{"formula": "Si(100)-(2×1), with one OH and one H on each dimer, and every OH on the same side of the row", "case": "B atom (bonded to 3 Cl, and to O of the surface) of intact adsorbed BCl3, coverage 0.85 per nm²", "xc": "HSE06 ΔSCF on r2SCAN+rVV10 geometries", "remark": "its lab check passed, but had no case like this; at best metastable, as a reacted form is lower", "B 1s binding energy (referenced to the vacuum level of the adsorbate-free surface, calibrated to one measured line) [eV]": 197.55}
{"formula": "self-trapped holes (peroxide, charge state +2) in amorphous In-Zn-O (In:Zn = 2:1)", "case": "on atoms within a few Å of an O site at the top of the valence band, originally bonded to Zn at 1.90 Å, Zn at 2.06 Å, In at 2.19 Å, In at 2.34 Å", "xc": "DFT (r2SCAN)", "remark": "a learned potential made the glass; not checked against measurements, and a related check on crystals missed; one site in one model", "charge-state transition level (2+/0) under the CBM [eV]": 0.86, "charge-state transition level (2+/0) referenced to the VBM [eV]": 0.04}